Computed values

We ran r²SCAN on SrRh2Ga9 (space group P6/mmm, no. 191) (remark: metallic, and in good metals electrons carry most of the heat) and found that its B/G is 1.89, its v_l is 4.55 km/s, its transverse acoustic velocity is 2.54 km/s, its average sound speed v_avg is 2.82 km/s, its Debye temperature is 318 K and its minimum lattice thermal conductivity κ_min is 0.77 W/m·K.